First-principles data

rev-vdW-DF2 predicts that Rh(acac)(CO)2 adsorbed on Rh(211) precovered with 11.2 H per nm² (1.78 nm² cell, acac: acetylacetonate) has a shortest bond from adsorbate Rh to surface Rh of 2.70 Å, a shortest bond from adsorbate C to surface Rh of 1.97 Å, a shortest bond from adsorbate O to surface Rh of 2.01 Å, a longest C-C bond length within the adsorbate of 1.51 Å, a Rh-O bond length within the adsorbate of 2.15 Å and a longest C-O bond length within the adsorbate of 1.31 Å.